Simulation summary

r2SCAN predicts that cubic Tl3VS4 in I-43m, No. 217 has a magnetic moment of 0.0 μ_B/atom.

PBE gives hexagonal Zr3Ta2Si3 in P6_3/mcm, No. 193 a magnetic moment of 0.0 μ_B/atom.